Computed values

crystal & system & theory & remark & stable charge across the gap of amorphous In3GaZn2O8 [e] \\
\hline
a regular In atom (as a self-trapping site) near the interface of amorphous HfO2 on amorphous In3GaZn2O8 & 3.1 Å into the amorphous In3GaZn2O8 from interface 1, at a site bonded to 5 O & TASK & one site in one model; shallow levels aren't counted & 0.00 \\